Calculated properties

Task: estimate the HSE06@PBE result for the (110) surface of zinc-blende GaN in F-43m (9.5 Å film).
Answer: electron affinity χ 3.85 eV
Experiment gives GaN (P63mc) an electron affinity of 4.1 eV (n-type).

Q: What does revTPSS give for the (100) surface of BaSrHfZrO6 in I-4 (8.8 Å film)?
A: The electron affinity χ is 1.98 eV.

Task: estimate the r2SCAN+D4 result for CuAu-I-type GaSb$_{0.5}$As$_{0.5}$.
Answer: highest zone-center phonon frequency of the computed cell 248.7 1/cm

Task: estimate the r2SCAN+rVV10 result for a 2D sheet of rhombohedral molybdenum disulphide (number of layers: 1).
Answer: m$_{h}$* (harmonic average over directions) 0.561 m_0

Q: What does GGA-PBEsol give for a 2D sheet of HfSeTe in P3m1 (number of layers: 1)?
A: The density of electronic states g(E) within roughly 0.2 eV on either side of the Fermi level is 0.187 states/eV per atom.

Q: What does GGA-PBE give for a thin (111)-oriented layer of calcium fluoride (≈13 Å thick, F → H substitution at the outermost F sites)?
A: The IP is 5.98 eV.

Q: What does GGA-PBE give for In substituting for Mg in Mg2Pb in Fm-3m (1 in 16)?
A: The density of electronic states g(E) within roughly 0.4 eV on either side of the Fermi level is 0.220 states/eV per atom.

Q: What does GGA-PBEsol give for the (110) surface of NiO in Fm-3m (7.3 Å film) (remark: not the ground state; doubtful)?
A: The electron work function is 4.63 eV.
Measurements on NiO (Fm-3m) find a work function of 6.3 eV (photoemission spectroscopy).

Q: What does GGA-PBEsol give for the (110) surface of vacancy-ordered double perovskite Cs2SnCl6 in Fm-3m (14.6 Å film)?
A: The electron affinity χ is 4.53 eV.

Q: What does MS2 give for Co$_{2}$ZrSi$_{2}$ in I4/mmm?
A: The density of electronic states g(E) within roughly 0.4 eV on either side of the Fermi level is 0.419 states/eV per atom.

Q: What does GGA-PBEsol give for Ta$_{3}$Mo$_{2}$ in Fmmm?
A: The a-axis lattice constant is 3.206 Å, the length of lattice vector b is 4.606 Å, the c-axis lattice parameter is 22.54 Å, the volumetric mass density is 14.66 g/cm³, the mean nearest-neighbour distance is 2.719 Å and the smallest interatomic separation is 2.657 Å.

Q: What does GGA-PBEsol give for a thin (100)-oriented layer of NaAlSi (≈8 Å thick, Al → Mg substitution at the outermost Al sites)?
A: The electron work function is 3.71 eV.

Task: estimate the GGA-PBE result for a CoNiSi$_{4}$(11$\bar{2}$0) slab in R$\bar{3}$m (7.6 Å thick layer).
Answer: electron work function 4.94 eV

Task: estimate the GGA-PBEsol result for an ordered Sc$_{0.6}$In$_{0.4}$N(100) slab in C2/m (4.6 Å thick layer).
Answer: mean nearest-neighbour distance 2.120 Å, film thickness measured between the outermost atomic centers 3.506 Å and smallest interatomic separation 2.028 Å

Task: estimate the SevenNet-l3i5 (machine-learned potential) result for BaSrSnTiO6 in Pmm2.
Answer: cell volume per atom 13.6 Å³/atom

Task: estimate the r²SCAN result for a neutral Zr vacancy in B11 ZrAg in P4/nmm (32-atom cell).
Answer: density of electronic states g(E) within roughly 0.4 eV on either side of the Fermi level 0.586 states/eV per atom